Calculated properties

Cu8Au2Si(100) surface (No. 12), 19.0 Å thick | HISS (remark: doubtful: it includes the strain energy of another functional's geometry) | surface energy γ: 1.37 J m-2
Li6FeCl8 (Fm-3m) | r2SCAN | spin polarization around the Fermi energy: -100 % | maximum spin magnetic moment on a single atom: 3.603 μB
GaVO2 (No. 166) | r2SCAN | average volume per atom: 10.9 A^3/atom
InCuLu(10-10) surface (No. 189), 12.6 Å thick | HSE06 (remark: doubtful: it includes the strain energy of another functional's geometry) | surface energy γ: 1.47 J m-2